DFT results

Calculations on a (10-11) slab of ordered Cs0.25K0.75 (#194) with r²SCAN+rVV10 yield a γ_surf of 0.1 J/m^2.